Ta₄N₃ (I4/mmm), point defect Fᵢ, other low-energy position, F in place of a host N pushed off-site, F neighbors Ta ×5 and N ×4, F offset 0.66 Å from the nearest regular N lattice site / r2SCAN (remark: rough, from a coarse k-mesh) / relaxation volume ΔV_rel: 7.3 Å^3
pristine Ru(0001), ordered monolayer of the carboxylic acid C12H25NO2 (R-COOH → RCOO* + ½ H2, R = 11-aminoundecyl), grafting density 3.97 molecules/nm², 1 per simulation cell / rev-vdW-DF2 (remark: not checked against measurements) / monolayer formation energy per molecule from the uncoated substrate and the vapor (negative values favorable): -2.26 eV / monolayer formation energy per unit area from the uncoated surface and the gas (negative if favourable): -9.0 eV/nm² / work function Φ of the uncoated substrate: 5.34 eV
clean GaAs(110) surface, neutral Ge atom on Ga's site, 1.35 nm² surface cell / RPBE//r2SCAN+rVV10 (remark: r2SCAN+rVV10 missed its lab check) / segregation energy from the 6th layer to the outermost layer, negative when segregation is favoured: -0.66 eV / 6th-to-2nd-layer segregation energy, negative when segregation is favoured: -0.11 eV / ΔE_seg(L6→L3), negative for favourable segregation: -0.19 eV / E_seg, 6th → 4th layer (negative if favorable): 0.04 eV
(110) surface of NiF₂, reaction Ni* + pyridine(g) → Ni(py)* (py = pyridine) at a top Ni atom (originally bonded to 5 F), 1.20 nm² surface cell / HSE06-D3(BJ)//r2SCAN+rVV10 (remark: not checked against measurements) / ΔE_uptake of the ligand: -1.83 eV
In-Zn-O in the amorphous phase (In:Zn at. ratio 5:1), O atom (neighbours In at 2.12 Å (which has 6 O), In at 2.19 Å (5 O), In at 2.27 Å (6 O)), quenched sample no. 4, free of defects / HSE06 ΔSCF on r2SCAN geometries (remark: not checked against measurements; a learned potential made the glass) / core-electron binding energy shift ΔCEBE of O 1s from the O mean in the defect-free film: -0.82 eV
hydrolytic cleavage of the germanium–silicon bond of the SiGe model compound GeH₂(OH)-SiH₃ facilitated by aqueous NH₃, 1 M etchant, +3 explicit H2O, direct reaction, no adduct formed / LC-ωPBE-D3(BJ)/SMD//B3LYP-D4 (remark: this method missed its lab check) / ΔG of the reactant complex vs. separated reactants (25 °C): 22.5 kJ mol⁻¹ / free energy of activation for the first step (Ge–O bond formation with Ge–Si bond scission and H transfer) measured from the separated reactants at 25 °C: 137.3 kJ mol⁻¹ / Gibbs free energy change from the separated reactants to the bond-cleaved intermediate bearing a new group on the central atom at 25 °C: 121.0 kJ mol⁻¹ / relative free energy of the second transition structure (H transfer) at 25 °C, with the sum of the isolated reactants set to zero: 129.2 kJ mol⁻¹ / ΔG of the product complex vs. separated reactants (25 °C): 4.4 kJ mol⁻¹
SiH₃CH₃* → SiH₂CH₃* + H* over Si-terminated CoSi₂(111) in the presence of 3.6 CO per nm², surface cell area 1.12 nm² / r2SCAN+rVV10//rev-vdW-DF2 (remark: not checked against measurements) / ΔE of reaction with adsorbates at infinite separation: -0.80 eV
8-formula-unit BaTiO₃ perovskite supercell with 1 Nb substituted for Ti and 1 N for O, most favorable arrangement found, cell and ions relaxed, space group Cm (No. 8), referred to pseudo-cubic axes a ≤ b ≤ c / PBEsol (remark: the same calculation in r2SCAN+rVV10 missed its lab check; the cell is polar, so this may be a frozen ferroelectric's response) / soft-mode frequency ω_s in the a direction: 156 cm-1 / soft-mode frequency along the b axis: 156 cm-1 / frequency of the c-polarised soft phonon: 156 cm-1 / proportion of the ionic dielectric response along a arising from the soft phonon: 0.21 / b-axis soft-mode contribution normalized to the b-axis ionic dielectric constant: 0.21 / relative weight of the soft mode in the phonon part of the permittivity (E ∥ c): 0.21
Ga₃AlP₄ (P4̄3m), point defect Pb_Ga, alloy with ordered site occupancies / DD-RSH-CAM (remark: spin-orbit coupling matters here, and is left out; this method missed its lab check) / donor level (0/+1) above E_v: 1.82 eV / donor level (0/+1) below E_c: 0.56 eV / acceptor level (-1/0) above E_v: 2.13 eV / acceptor level (-1/0) below E_c: 0.24 eV
clean NiSi(010) (Pnma setting, b the shortest axis), C atom (bonded to 3 H and N; one of 4 alike) of intact adsorbed Zr(NEtMe)4, surface coverage 0.44 nm⁻² / r2SCAN ΔSCF on r2SCAN+rVV10 geometries (remark: its lab check passed, but had no case like this; the thin slab distorts; the surface is metastable, as it has a lower form; partly dissociated, with a bond stretched by over 18%) / C 1s core-level binding energy relative to E_F (calibrated against one experimental peak): 285.31 eV
second transition state for NH₃-assisted hydrolysis of the Si–N bond in the silicon nitride cluster model Si(NH₂)F₂-NHSiH₃ in aqueous solution, 3 further explicit waters, etchant at 1 mol/L, associative path; at this point: H transfer / ωB97M-V/SMD//B3LYP-D4 / Si-N WBO (bond to leaving group): 0.78 / intrinsic atomic orbital (IAO) charge on the Si center: 1.89 e / net atomic charge of the leaving N from IAO population analysis: -1.19 e
Ga on Al's site near the interface of Al2O3 on GaN(0001), 4.9 Å into the amorphous Al2O3 from interface 2, the N face, (000-1), of GaN against Al2O3, at a site bonded to 5 O / HSE06 (remark: one site in one model) / total spin moment in charge state 0: 0.00 μB / shortest bond distance from the Ga atom, to a neighbouring O, charge state 0: 1.789 Å / partial charge of the gallium atom from intrinsic atomic orbitals, charge state 0: 1.16 e